DFT results

[B3LYP-D4/C-PCM] transition state in the aqueous oxidation of the Ge-Ge bond of Ge(GeH3)2(OH)-GeH3 (a cluster model of germanium) by peracetic acid, 3 further explicit waters, etchant at 1 mol/L, one-step oxidation; at this point: 2 Ge-O bonds form, Ge-Ge breaks, O-O breaks and H transfer: Ge-Ge distance (bond to the leaving group) = 2.547 Å, magnitude of the imaginary frequency = 482 cm-1, Ge-O distance (forming bond) = 2.134 Å, angle between the forming bond and the bond to the leaving group = 63 degrees
[B3LYP-D4/C-PCM] intermediate in the aqueous oxidation of the Ge-Ge bond of Ge(OH)3-GeH3 (a cluster model of germanium) by H2O2 with HCl, 3 further explicit waters, etchant at 1 mol/L, its parts already together, multistep oxidation; at this point: with the bond broken and nothing in its place: Ge-Ge distance (bond to the leaving group) = 4.166 Å
[B3LYP-D4/C-PCM] first intermediate in the aqueous cleavage of the Ge-Ge bond of Ge(OGeH3)2(GeH3)-GeH3 (a cluster model of germanium under its native oxide) by F⁻, 3 further explicit waters, etchant at 1 mol/L, direct path with no adduct; at this point: with the bond broken and a new group on the center: Ge-Ge distance (bond to the leaving group) = 4.256 Å, Ge-F distance (new bond) = 1.804 Å, angle between the new bond and the bond to the leaving group = 164 degrees
[B3LYP-D4/C-PCM] transition state in the aqueous oxidation of the Ge-Ge bond of GeH2(GeH3)-GeH3 (a cluster model of germanium) by peracetic acid, 3 further explicit waters, etchant at 1 mol/L, one-step oxidation; at this point: 2 Ge-O bonds form, Ge-Ge breaks, O-O breaks and H transfer: Ge-Ge distance (bond to the leaving group) = 2.575 Å, magnitude of the imaginary frequency = 517 cm-1, Ge-O distance (forming bond) = 2.397 Å, angle between the forming bond and the bond to the leaving group = 59 degrees
[B3LYP-D4/C-PCM] second transition state in the aqueous cleavage of the Ge-Ge bond of Ge(OH)F2-GeH3 (a cluster model of germanium) by F⁻, 3 further explicit waters, etchant at 1 mol/L, associative path; at this point: Ge-Ge breaks: Ge-Ge distance (bond to the leaving group) = 3.572 Å, magnitude of the imaginary frequency = 93 cm-1
[B3LYP-D4/C-PCM] the second transition state in the aqueous cleavage of the Ge-Ge bond of GeH2-Ge on an edge of a ten-atom cage cut from germanium and capped with H, as on a (100) face (a cluster model of germanium) by OH⁻, 3 further explicit waters, etchant at 1 mol/L, direct path with no adduct; at this point: H transfer: Ge-Ge distance (bond to the leaving group) = 4.239 Å, magnitude of the imaginary frequency = 1143 cm-1
[B3LYP-D4/C-PCM] first transition state in the aqueous cleavage of the Ge-Ge bond of GeH2(OH)-GeH3 (a cluster model of germanium) by HF2⁻ with NH4⁺, 3 further explicit waters, etchant at 1 mol/L, its parts already together, direct path with no adduct; at this point: Ge-F forms, Ge-Ge breaks and 2 H transfers: Ge-Ge distance (bond to the leaving group) = 3.786 Å, magnitude of the imaginary frequency = 38 cm-1, Ge-F distance (forming bond) = 1.805 Å, angle between the forming bond and the bond to the leaving group = 161 degrees
[B3LYP-D4/C-PCM] first transition state in the aqueous oxidation of the Ge-Ge bond of GeH(OH)2-GeH3 (a cluster model of germanium) by H2O2 with HF, 3 further explicit waters, etchant at 1 mol/L, its parts already together, multistep oxidation; at this point: Ge-O forms and H transfer: Ge-Ge distance (bond to the leaving group) = 2.433 Å, magnitude of the imaginary frequency = 113 cm-1, Ge-O distance (forming bond) = 2.520 Å, angle between the forming bond and the bond to the leaving group = 75 degrees